| compound | space group | functional | net magnetic moment μ [Bohr magnetons per atom] |
|---|---|---|---|
| Pd4Te | Fdd2, no. 43 | r²SCAN | 0.0 |
| Na2ZnSnO4 | P2/m | r²SCAN | 0.0 |